compound  case  method  remark  voltage of the top-side vacuum with respect to the bottom-side vacuum [V]
ML HfSe2/ML Al2Se3 vdW heterostructure (Al2Se3 in the polar α-In2Se3 phase)  commensurate 1×1/1×1 heterobilayer, strain applied to the polar layer, whose dipole points at HfSe2 on its 4-fold coordinated face  rev-vdW-DF2  not checked against measurements; rough, as the gap is nearly or fully closed  1.366